First-principles data

compound; symmetry; case; functional; result
RbGeIO6; P312; at 300 K; DFT-r2SCAN; "median group velocity v_g of the heat carriers in the most thermally resistive direction 1.7 km s⁻¹; median heat-carrier lifetime in the least thermally conductive direction 12 ps"
rhombohedral bismuth triselenide; -; at a temperature of 300 K; r2SCAN+rVV10; "median group velocity v_g of the heat carriers in the most thermally resistive direction 0.99 km s⁻¹; median heat-carrier lifetime in the least thermally conductive direction 71 ps"
BaAu₂GeS₄; I222; at a temperature of 600 K; r2SCAN+rVV10; "median velocity of phonons carrying heat along the best-conducting direction 1.2 km s⁻¹; median relaxation time of heat-carrying phonons along the highest-κ direction 4.2 ps"
CaBi2S4; Pnma; at 300 K; r2SCAN+rVV10; "median velocity of phonons carrying heat along the best-conducting direction 1.3 km s⁻¹; median relaxation time of heat-carrying phonons along the highest-κ direction 7.1 ps"
orthorhombic tungsten telluride; -; at a temperature of 600 K; r2SCAN+rVV10; "median group velocity v_g of the heat carriers in the most thermally resistive direction 1.1 km s⁻¹; median heat-carrier lifetime in the least thermally conductive direction 65 ps"
Ca₂ZrS₄; Pbam; at a temperature of 300 K; DFT-r2SCAN; "median velocity of phonons carrying heat along the best-conducting direction 2.5 km s⁻¹; median relaxation time of heat-carrying phonons along the highest-κ direction 3.2 ps"
Ca₃BiN; P6₃/mmc; at a temperature of 600 K; r2SCAN+rVV10; "median group velocity v_g of the heat carriers in the most thermally resistive direction 1.9 km s⁻¹; median heat-carrier lifetime in the least thermally conductive direction 7.5 ps"
Ti3SeCl7; P3; at 600 K; r2SCAN+U+rVV10; "median velocity of phonons carrying heat along the best-conducting direction 1.9 km s⁻¹; median relaxation time of heat-carrying phonons along the highest-κ direction 4.9 ps"
BaTm₂O₄; Pnma; at a temperature of 600 K; DFT-r2SCAN; "median velocity of phonons carrying heat along the best-conducting direction 2.0 km s⁻¹; median relaxation time of heat-carrying phonons along the highest-κ direction 3.4 ps"
MgSn₂O₃; Pnma; at a temperature of 300 K; DFT-r2SCAN; "median velocity of phonons carrying heat along the best-conducting direction 1.8 km s⁻¹; median relaxation time of heat-carrying phonons along the highest-κ direction 8.2 ps"
MgIn₂Se₄ (magnesium indium selenide); R-3m; at a temperature of 600 K; r2SCAN+rVV10; "median velocity of phonons carrying heat along the best-conducting direction 1.5 km s⁻¹; median relaxation time of heat-carrying phonons along the highest-κ direction 10 ps"